Calculated properties

Calculations on a pair made of niobium at the hafnium position and strontium at the hafnium position in monoclinic HfO₂ (charge 0, spin 1/2, about C1 symmetry, nucleus: Hf with 7 O at 2.03 to 2.22 Å, 3.08 Å from the atom with the most spin) with DD-PBE0 on HSE06 geometries (remark: this charge is never the stable one) yield an atomic spin population (Voronoi partitioning) of -0.004 electrons.